Calculations on the gas-phase fragmentation of SiH2(NSi2H6) into separated NSi2H6⁺ (isomerized) and SiH2⁻ ions by inelastic electron scattering with B2GP-PLYP-D3(BJ)//ωB97X-D3(BJ) (remark: not checked against measurements) yield a thermochemical reaction threshold ΔE(0 K) of 8.53 eV.
With PBE0-D3(BJ)//ωB97X-D3(BJ), we obtain for the gas-phase dissociative ionization e⁻ + MoO2Cl(OMe) → MoO2Cl⁺ + OCH3 + 2 e⁻ (remark: not checked against measurements) a thermochemical reaction threshold ΔE(0 K) of 13.40 eV.
Calculations on the gas-phase reaction e + Ni(CO)2(NH3) → CO⁺ + Ni(CO)(NH3) + 2e with PBE0-D3(BJ)//ωB97X-D3(BJ) (remark: not checked against measurements) yield a thermochemical reaction threshold ΔE(0 K) of 15.19 eV.
With r2SCAN-D4//ωB97X-D3(BJ), we obtain for dissociative ionization of gaseous WCl(NH2) into W(NH2) + Cl⁺ + 2 e⁻ by electron impact (remark: not checked against measurements; a ground state's spin is unsure) a thermochemical reaction threshold ΔE(0 K) of 18.04 eV.
With PBE0-D3(BJ)//ωB97X-D3(BJ), we obtain for RhCl(OH)⁺ formation from gas-phase RhCl2(OH) (e⁻ + RhCl2(OH) → RhCl(OH)⁺ + Cl + 2e⁻) (remark: not checked against measurements; a ground state's spin is unsure) a thermochemical reaction threshold ΔE(0 K) of 11.99 eV.
With PBE0-D3(BJ)//ωB97X-D3(BJ), we obtain for dissociative electron attachment to gas-phase AuI2 yielding AuI⁻ + I (remark: not checked against measurements) a thermochemical reaction threshold ΔE(0 K) of -0.01 eV.
With PBE0-D3(BJ)//ωB97X-D3(BJ), we obtain for dissociative electron attachment to gas-phase HCOCl yielding CHCl⁻ + O (remark: not checked against measurements) a thermochemical reaction threshold ΔE(0 K) of 6.49 eV.
Calculations on the gas-phase dissociative ionization e⁻ + V(OMe)2 → V(OMe)⁺ + OCH3 + 2 e⁻ with CCSD(T)//ωB97X-D3(BJ) (remark: not checked against measurements) yield a thermochemical reaction threshold ΔE(0 K) of 11.46 eV.
With ωB97M-V//ωB97X-D3(BJ), we obtain for the reaction MoF4Cl2(g) + e⁻ → MoF4Cl(g) + Cl⁻(g) (remark: not checked against measurements) a thermochemical reaction threshold ΔE(0 K) of -2.05 eV.
With B2GP-PLYP-D3(BJ)//ωB97X-D3(BJ), we obtain for SnO⁺ formation from gas-phase SnO2 (e⁻ + SnO2 → SnO⁺ + O + 2e⁻) (remark: not checked against measurements) a thermochemical reaction threshold ΔE(0 K) of 12.11 eV.
With ωB97M-V//ωB97X-D3(BJ), we obtain for the fragmentation of gaseous Ir(NH2)3 into Ir(NH2)2 and NH2⁻ upon electron capture (remark: not checked against measurements; includes a large, rough spin-orbit shift) a thermochemical reaction threshold ΔE(0 K) of 2.65 eV.
With CCSD(T)//ωB97X-D3(BJ), we obtain for the gas-phase dissociative ionization e⁻ + SiH3(nPr) → SiH3⁺ + nPr + 2 e⁻ (remark: not checked against measurements) a thermochemical reaction threshold ΔE(0 K) of 11.69 eV.
With CCSD(T)//ωB97X-D3(BJ), we obtain for the gas-phase ion-pair formation e⁻ + IrMe(CO)2 → Ir(CO)2⁻ + CH3⁺ + e⁻ (remark: not checked against measurements) a thermochemical reaction threshold ΔE(0 K) of 10.02 eV.
Calculations on the polar dissociation of an isolated NbBr2 molecule to NbBr⁺ and Br⁻ by electron impact with PBE0-D3(BJ)//ωB97X-D3(BJ) (remark: not checked against measurements) yield a thermochemical reaction threshold ΔE(0 K) of 8.21 eV.
Calculations on the gas-phase dissociative electron attachment e⁻ + GeHCl2 → GeCl2 + H⁻ with r2SCAN-D4//ωB97X-D3(BJ) (remark: not checked against measurements) yield a thermochemical reaction threshold ΔE(0 K) of 0.72 eV.
Calculations on the gas-phase dissociative electron attachment e⁻ + Ir(thd)(CO) → Ir(CO) + thd⁻ (thd: 2,2,6,6-tetramethyl-3,5-heptanedionato) with B2GP-PLYP-D3(BJ)//ωB97X-D3(BJ) (remark: not checked against measurements) yield a thermochemical reaction threshold ΔE(0 K) of 0.96 eV.
With CCSD(T)//ωB97X-D3(BJ), we obtain for the gas-phase dissociative ionization e⁻ + AsH2(OtBu) → AsH(OtBu) + H⁺ + 2 e⁻ (remark: not checked against measurements) a thermochemical reaction threshold ΔE(0 K) of 16.51 eV.
With ωB97M-V//ωB97X-D3(BJ), we obtain for the gas-phase dissociative ionization e⁻ + YMe2(OH) → YMe(OH) + CH3⁺ + 2 e⁻ (remark: not checked against measurements) a thermochemical reaction threshold ΔE(0 K) of 12.59 eV.
With PBE0-D3(BJ)//ωB97X-D3(BJ), we obtain for the gas-phase dissociative electron attachment e⁻ + RuH2(PF3)4 → RuH(PF3)4 + H⁻ (remark: not checked against measurements) a thermochemical reaction threshold ΔE(0 K) of 2.48 eV.
With B2GP-PLYP-D3(BJ)//ωB97X-D3(BJ), we obtain for the gas-phase dissociative ionization e⁻ + RhCp(CO)(py) → Rh(CO)(py) + Cp⁺ + 2 e⁻ (py: pyridine) (remark: not checked against measurements) a thermochemical reaction threshold ΔE(0 K) of 11.42 eV.
Calculations on the reaction SiCl3I(g) + e⁻ → SiCl3(g) + I⁻(g) with B2GP-PLYP-D3(BJ)//ωB97X-D3(BJ) (remark: not checked against measurements) yield a thermochemical reaction threshold ΔE(0 K) of 0.16 eV.
With B2GP-PLYP-D3(BJ)//ωB97X-D3(BJ), we obtain for dissociative ionization of gaseous ClO2F into ClOF + O⁺ + 2 e⁻ by electron impact (remark: not checked against measurements) a thermochemical reaction threshold ΔE(0 K) of 16.61 eV.
Calculations on ion-pair production in the gas phase (e + Ir(NH2)3 → Ir(NH2)2⁺ + NH2⁻ + e) with PBE0-D3(BJ)//ωB97X-D3(BJ) (remark: not checked against measurements; a ground state's spin is unsure) yield a thermochemical reaction threshold ΔE(0 K) of 10.79 eV.
With B2GP-PLYP-D3(BJ)//ωB97X-D3(BJ), we obtain for the gas-phase dissociative ionization e⁻ + BH(NMe2)2 → BH(NMe2)⁺ + NMe2 + 2 e⁻ (remark: not checked against measurements) a thermochemical reaction threshold ΔE(0 K) of 11.06 eV.